DFT results

vdW-DF-C09 run on AlB3N4 (Pm), neutral Vac_B (site 1 of 3), 32-atom simulation cell (remark: doubtful: the moment doesn't fit the electron count, so bands are partly filled on this k-mesh) finished: cell spin magnetic moment = 2.874 μB, largest atomic spin magnetic moment = 0.511 μB
PW91 run on NbCuO3 (R-3c), Mo_Nb, 1 of 8 replaced (remark: doubtful) finished: cell spin magnetic moment = 0.327 μB, largest atomic spin magnetic moment = 0.169 μB
DFT (PBE) run on Al2InSb3 (P3m1), neutral Vac_Sb (next to 4 Al), 24-atom simulation cell (remark: doubtful: the moment doesn't fit the electron count, so bands are partly filled on this k-mesh) finished: cell spin magnetic moment = 0.780 μB, largest atomic spin magnetic moment = 0.044 μB
r2SCAN+rVV10 run on Ba2ZrSnO6 (Fm-3m), N substituting for O, 1 in 24 finished: cell spin magnetic moment = 1 μB, largest atomic spin magnetic moment = 0.538 μB